Crystal & System & Method & Initial-state Bader charge of Ti (no core hole) [e] & Atoms-in-molecules (AIM) charge on Ti with the core vacancy present and its charge counted [e] \\
\hline
bare TiN(100) & surface Ti atom (bonded to 5 N, and to C of the adsorbate; level with the adsorbate-free surface's top heavy atom) beside intact adsorbed CF3, coverage 0.86 per nm² & r2SCAN on r2SCAN+rVV10 geometries & 1.88 & 1.50 \\